First-principles data

MgZn3Zr4Bi4 in I4mm / optB86b-vdW (remark: doubtful: it includes the strain energy of another functional's geometry) / energy relative to the composition-weighted average of MgZrBi and ZnZrBi in their P4/nmm forms 8.755 meV per atom